[PBEsol on HSE06 geometries] α-Al2O3, pair made of Al-site Y and O-site Cl (Y_Al–Cl_O), charge state 0, total spin 1/2, approximate point group C1 (remark: this charge is never the stable one): sum of Al atomic spin populations = 0.26 electrons, sum of Cl atomic spin populations = 0.05 electrons, sum of O atomic spin populations = 0.45 electrons, sum of Y atomic spin populations = 0.25 electrons
[DFT-r2SCAN] amorphous In-Ga-Zn oxide (In:Ga:Zn = 3:1:1), O atom (bonded to 2 Ga and 1 Zn; 3.56 Å from the defect) at interstitial H (charge -1; as H on metal; nearest metals In at 1.8 Å, In at 1.9 Å, In at 3.1 Å, In at 3.3 Å and Ga at 3.4 Å) (remark: not checked against measurements; a learned potential made the glass; usually not the lowest form at this charge; without the cell's charged background, about 0.2 eV higher per unit of positive charge; with the core hole its sign may differ): initial-state chemical shift of the O 1s binding energy from its mean in the defect-free film = 0.28 eV, initial-state O 1s core-level binding energy shift relative to the same atom in the defect-free structure = -0.02 eV
[r2SCAN+rVV10] H2O2 adsorbate on bixbyite In2O3(111) bearing 3.4 bridging F per nm² from fluorination, undissociated, 0.56 molecules/nm²: Bader net charge on the adsorbed molecule or its fragments = 0.00 e, vacuum level shift upon adsorption = 0.18 eV
[DD-r2SCAN] α-quartz GeO2, interstitial H atom (H_i), μ_tot(q = 0) = 1 μB, μ_tot(q = -1) = 0 μB (remark: one charge is never the lowest (negative U)): offset ΔQ of the potential energy curve minima for charge states 0 and -1 = 9.68 amu^½ Å, peak atomic displacement for the 0/-1 charge-state pair = 0.91 angstrom